DFT results

| Crystal | Space group | System | Functional | Remark | Result |
|---|---|---|---|---|---|
| MgNi2AsO6 | R3 | Te substituting for As, 1 in 4 | r2SCAN+rVV10 | - | substitution energy E_sub 0.69 eV |
| Ca2Zn7In | C222 | Cd substituting for Zn (site 3 of 5), 1 in 21 | HSE06 | doubtful: it includes the strain energy of another functional's geometry | substitution energy E_sub -0.06 eV |
| ZrWTa2C4 | P-1 | - | r2SCAN+rVV10 | - | density of states within about 0.4 eV of the Fermi energy 0.344 states/eV per atom |
| ZrW2MoN2 | P4mm | (1 1 0) surface plane, d_slab = 4.3 Å | HSE12+SOC | - | workfunction 3.86 eV |
| Zr2Rh3Si | R-3m | Sn_{Si}, site fraction 1/4 | rev-vdW-DF2 | - | density of states within about 0.4 eV of the Fermi energy 0.719 states/eV per atom |
| TaSiC2 | P1 | - | PBEsol | - | V/N 11.6 Å^3/atom |
| W2S5O | C2/m | - | PET-OMAD-S (machine-learned potential) | doubtful: it relaxed to a cell whose proportions differ from the given one's by over 8% | compression modulus 33 GPa |
| Sc4InGeC2 | P-6m2 | (11-20) surface, 4.9 Å film | HSE06 | - | workfunction 3.11 eV |